First-principles data

According to r2SCAN+rVV10, SnO2-ZnO-Al2O3-In2O3 glass (29.7 mol% ZnO, 10.3 mol% Al2O3 and 4 mol% In2O3, balance SnO2) (remark: a learned potential made the glass; this method failed its lab check; its conductivities tend to be low) has an Allen-Feldman thermal conductivity at 600 K of 0.931 W/mK.

At the r2SCAN+rVV10 level, amorphous Sn67Ga19Zn14 oxide (remark: a learned potential made the glass; this method failed its lab check; its conductivities tend to be low) shows an Allen-Feldman thermal conductivity at 100 K of 0.454 W/mK, an Allen-Feldman thermal conductivity at 150 K of 0.608 W/mK, an Allen-Feldman thermal conductivity at 200 K of 0.715 W/mK, an Allen-Feldman thermal conductivity at 250 K of 0.790 W/mK, an Allen-Feldman thermal conductivity at 400 K of 0.909 W/mK and an Allen-Feldman thermal conductivity at 500 K of 0.945 W/mK.

According to r2SCAN+rVV10, Hf0.62Zr0.38O0.86N0.76 glass (remark: a learned potential made the glass; this method failed its lab check; its conductivities tend to be low) has an Allen-Feldman thermal conductivity at 600 K of 0.990 W/mK.

At the r2SCAN+rVV10 level, Si0.63Ca0.37O0.62N0.67 glass (remark: a learned potential made the glass; this method failed its lab check; its conductivities tend to be low) shows an Allen-Feldman thermal conductivity at 600 K of 1.11 W/mK.

At the r2SCAN+rVV10 level, Zr0.87Ti0.13O2 glass (remark: a learned potential made the glass; this method failed its lab check; its conductivities tend to be low) shows an Allen-Feldman thermal conductivity at 100 K of 0.512 W/mK, an Allen-Feldman thermal conductivity at 150 K of 0.740 W/mK, an Allen-Feldman thermal conductivity at 200 K of 0.904 W/mK, an Allen-Feldman thermal conductivity at 250 K of 1.02 W/mK, an Allen-Feldman thermal conductivity at 400 K of 1.20 W/mK and an Allen-Feldman thermal conductivity at 500 K of 1.25 W/mK.

At the r2SCAN+rVV10 level, S54Ge46 glass (remark: a learned potential made the glass; this method failed its lab check; its conductivities tend to be low) shows an Allen-Feldman thermal conductivity at 600 K of 0.257 W/mK.

According to r2SCAN+rVV10, Ge49Te32Sb19 glass (remark: a learned potential made the glass; this method failed its lab check; its conductivities tend to be low) has an Allen-Feldman thermal conductivity at 600 K of 0.183 W/mK.

At the r2SCAN+rVV10 level, In0.95Sn0.05O1.525 glass (remark: a learned potential made the glass; this method failed its lab check; its conductivities tend to be low) shows an Allen-Feldman thermal conductivity at 600 K of 0.909 W/mK.

At the r2SCAN+rVV10 level, amorphous Hf93Si7 oxide (remark: a learned potential made the glass; this method failed its lab check; its conductivities tend to be low) shows an Allen-Feldman thermal conductivity at 100 K of 0.404 W/mK, an Allen-Feldman thermal conductivity at 150 K of 0.554 W/mK, an Allen-Feldman thermal conductivity at 200 K of 0.668 W/mK, an Allen-Feldman thermal conductivity at 250 K of 0.752 W/mK, an Allen-Feldman thermal conductivity at 400 K of 0.888 W/mK and an Allen-Feldman thermal conductivity at 500 K of 0.931 W/mK.

At the r2SCAN+rVV10 level, amorphous Si76Mg24 oxide (remark: a learned potential made the glass; this method failed its lab check; its conductivities tend to be low) shows an Allen-Feldman thermal conductivity at 100 K of 0.460 W/mK, an Allen-Feldman thermal conductivity at 150 K of 0.649 W/mK, an Allen-Feldman thermal conductivity at 200 K of 0.780 W/mK, an Allen-Feldman thermal conductivity at 250 K of 0.873 W/mK, an Allen-Feldman thermal conductivity at 400 K of 1.03 W/mK and an Allen-Feldman thermal conductivity at 500 K of 1.09 W/mK.

According to r2SCAN+rVV10, C65B26N9 glass (2.812 g/cc) (remark: a learned potential made the glass; this method failed its lab check; its conductivities tend to be low) has an Allen-Feldman thermal conductivity at 600 K of 3.09 W/mK.

At the r2SCAN+rVV10 level, Si0.63Y0.25Al0.12O1.25N0.37 glass (remark: a learned potential made the glass; this method failed its lab check; its conductivities tend to be low) shows an Allen-Feldman thermal conductivity at 600 K of 1.07 W/mK.

At the r2SCAN+rVV10 level, Ti0.84Te0.16O2 glass (remark: a learned potential made the glass; this method failed its lab check; its conductivities tend to be low) shows an Allen-Feldman thermal conductivity at 600 K of 1.22 W/mK.

At the r2SCAN+rVV10 level, Si0.65Ba0.35O0.58N0.71 glass (remark: a learned potential made the glass; this method failed its lab check; its conductivities tend to be low) shows an Allen-Feldman thermal conductivity at 600 K of 0.704 W/mK.

According to r2SCAN+rVV10, amorphous Sb33As17Se50 (remark: a learned potential made the glass; this method failed its lab check; its conductivities tend to be low) has an Allen-Feldman thermal conductivity at 600 K of 0.171 W/mK.

According to r2SCAN+rVV10, amorphous C51H49 at 2.168 g/cm³ (remark: a learned potential made the glass; the glass is under strong stress; this method failed its lab check; its conductivities tend to be low) has an Allen-Feldman thermal conductivity at 600 K of 1.85 W/mK.

According to r2SCAN+rVV10, Si0.66Ca0.34O0.63N0.69 glass (remark: a learned potential made the glass; this method failed its lab check; its conductivities tend to be low) has an Allen-Feldman thermal conductivity at 600 K of 1.15 W/mK.

At the r2SCAN+rVV10 level, amorphous Si75Mg25 oxide (remark: a learned potential made the glass; this method failed its lab check; its conductivities tend to be low) shows an Allen-Feldman thermal conductivity at 600 K of 1.17 W/mK.

At the r2SCAN+rVV10 level, Te37Ge34Se29 glass (remark: a learned potential made the glass; this method failed its lab check; its conductivities tend to be low) shows an Allen-Feldman thermal conductivity at 600 K of 0.143 W/mK.

At the r2SCAN+rVV10 level, ZrO2-MgO glass (40 mol% MgO, balance ZrO2) (remark: a learned potential made the glass; this method failed its lab check; its conductivities tend to be low) shows an Allen-Feldman thermal conductivity at 600 K of 1.29 W/mK.

According to r2SCAN+rVV10, Ge40S33Te27 glass (remark: a learned potential made the glass; this method failed its lab check; its conductivities tend to be low) has an Allen-Feldman thermal conductivity at 100 K of 0.142 W/mK, an Allen-Feldman thermal conductivity at 150 K of 0.152 W/mK, an Allen-Feldman thermal conductivity at 200 K of 0.157 W/mK, an Allen-Feldman thermal conductivity at 250 K of 0.159 W/mK, an Allen-Feldman thermal conductivity at 400 K of 0.162 W/mK and an Allen-Feldman thermal conductivity at 500 K of 0.163 W/mK.

At the r2SCAN+rVV10 level, amorphous Si35Se65 (remark: a learned potential made the glass; this method failed its lab check; its conductivities tend to be low) shows an Allen-Feldman thermal conductivity at 100 K of 0.135 W/mK, an Allen-Feldman thermal conductivity at 150 K of 0.151 W/mK, an Allen-Feldman thermal conductivity at 200 K of 0.162 W/mK, an Allen-Feldman thermal conductivity at 250 K of 0.169 W/mK, an Allen-Feldman thermal conductivity at 400 K of 0.179 W/mK and an Allen-Feldman thermal conductivity at 500 K of 0.181 W/mK.

At the r2SCAN+rVV10 level, amorphous In60Ge26Sn14 oxide (remark: a learned potential made the glass; this method failed its lab check; its conductivities tend to be low) shows an Allen-Feldman thermal conductivity at 600 K of 0.850 W/mK.

According to r2SCAN+rVV10, In0.58Sn0.42O1.71 glass (remark: a learned potential made the glass; this method failed its lab check; its conductivities tend to be low) has an Allen-Feldman thermal conductivity at 600 K of 0.901 W/mK.

According to r2SCAN+rVV10, HfO2-SiO2-Al2O3-MgO glass (25.4 mol% SiO2, 11.6 mol% MgO and 5.8 mol% Al2O3, balance HfO2) (remark: a learned potential made the glass; this method failed its lab check; its conductivities tend to be low) has an Allen-Feldman thermal conductivity at 600 K of 0.874 W/mK.

According to r2SCAN+rVV10, Al2O3-TiO2 glass (40.8 mol% Al2O3, balance TiO2) (remark: a learned potential made the glass; this method failed its lab check; its conductivities tend to be low) has an Allen-Feldman thermal conductivity at 100 K of 0.545 W/mK, an Allen-Feldman thermal conductivity at 150 K of 0.851 W/mK, an Allen-Feldman thermal conductivity at 200 K of 1.08 W/mK, an Allen-Feldman thermal conductivity at 250 K of 1.25 W/mK, an Allen-Feldman thermal conductivity at 400 K of 1.54 W/mK and an Allen-Feldman thermal conductivity at 500 K of 1.63 W/mK.

At the r2SCAN+rVV10 level, In0.36Zn0.36Sn0.28O1.46 glass (remark: a learned potential made the glass; this method failed its lab check; its conductivities tend to be low) shows an Allen-Feldman thermal conductivity at 600 K of 0.875 W/mK.

According to r2SCAN+rVV10, S58Ge31Sb11 glass (remark: a learned potential made the glass; this method failed its lab check; its conductivities tend to be low) has an Allen-Feldman thermal conductivity at 600 K of 0.218 W/mK.

According to r2SCAN+rVV10, Se53Ge29Sb18 glass (remark: a learned potential made the glass; this method failed its lab check; its conductivities tend to be low) has an Allen-Feldman thermal conductivity at 100 K of 0.147 W/mK, an Allen-Feldman thermal conductivity at 150 K of 0.156 W/mK, an Allen-Feldman thermal conductivity at 200 K of 0.160 W/mK, an Allen-Feldman thermal conductivity at 250 K of 0.162 W/mK, an Allen-Feldman thermal conductivity at 400 K of 0.164 W/mK and an Allen-Feldman thermal conductivity at 500 K of 0.165 W/mK.

At the r2SCAN+rVV10 level, Y0.79Al0.16La0.05O1.5 glass (remark: a learned potential made the glass; this method failed its lab check; its conductivities tend to be low) shows an Allen-Feldman thermal conductivity at 100 K of 0.477 W/mK, an Allen-Feldman thermal conductivity at 150 K of 0.651 W/mK, an Allen-Feldman thermal conductivity at 200 K of 0.765 W/mK, an Allen-Feldman thermal conductivity at 250 K of 0.840 W/mK, an Allen-Feldman thermal conductivity at 400 K of 0.950 W/mK and an Allen-Feldman thermal conductivity at 500 K of 0.981 W/mK.

At the r2SCAN+rVV10 level, Al0.69Si0.31O0.97N0.46 glass (remark: a learned potential made the glass; this method failed its lab check; its conductivities tend to be low) shows an Allen-Feldman thermal conductivity at 600 K of 1.69 W/mK.

According to r2SCAN+rVV10, SnO2-In2O3-SiO2 glass (29.3 mol% SiO2 and 22 mol% In2O3, balance SnO2) (remark: a learned potential made the glass; this method failed its lab check; its conductivities tend to be low) has an Allen-Feldman thermal conductivity at 600 K of 0.766 W/mK.